First-principles data

Ti<sub>4</sub>Nb<sub>3</sub>Mo<sub>2</sub> (01-3) surface in P-1 / r²SCAN / γ<sub>surf</sub> 2.23 J/m^2
SrCa<sub>7</sub>Ge<sub>16</sub>O<sub>40</sub> in Cm / r2SCANh / formation energy from the elements -2.29 eV atom⁻¹
Nb<sub>3</sub>W<sub>5</sub> (11-23) surface in R-3m / r²SCAN / γ<sub>surf</sub> 3.43 J/m^2
Sr5V3O13 in P63/m / r2SCAN+rVV10 / K<sub>0</sub> 79 GPa
Pr3Re2O10 in C2/m / r2SCAN+rVV10 / DOS effective mass of electrons m<sub>de</sub> 4.37 m_0 / hole density-of-states effective mass 6.81 m_0 / minimum energy separation to the next conduction band for states near the CBM 0.18 eV / lightest principal electron mass 3.26 m_0 / maximum directional electron effective mass 8.65 m_0 / magnitude of the exchange splitting of the conduction band edge 0.00 eV
Ti15ReN8 in Imm2 / r²SCAN / formation energy from the elements -1.38 eV atom⁻¹
Ca<sub>5</sub>Zn<sub>3</sub> (001) surface in I4/mcm / r²SCAN / vacuum work function 3.18 eV
wurtz-stannite Li<sub>2</sub>CdGeS<sub>4</sub> / r2SCAN+rVV10 / shear modulus 18 GPa / Young's modulus (Y) 47 GPa
Ce<sub>2</sub>(CN<sub>2</sub>)<sub>3</sub> (100) surface in C2/m / r2SCAN+rVV10 / ionization potential 3.61 eV
Ti<sub>6</sub>O in P-31m / r²SCAN / shear modulus 70 GPa / Young's modulus (Y) 181 GPa
Y<sub>3</sub>O in R-3c / r²SCAN / K<sub>0</sub> 71 GPa
spinel Lu<sub>2</sub>MgSe<sub>4</sub> / HSE06 / calculated bandgap energy 2.27 eV